Calculated properties

- S added to a threefold-coordinated Si atom (bonded to three O) near the interface of SiO2 with the polar surfaces of 4H-SiC, 4.6 Å from interface 1 on the amorphous SiO2 side, Si-face (0001) 4H-SiC/SiO2 interface: HSE06 (remark: one site in one model; a lower structure may be missing; this method missed its lab check) thermodynamic charge-state transition energy (0/-1) measured from the valence band top of 4H-SiC 1.88 eV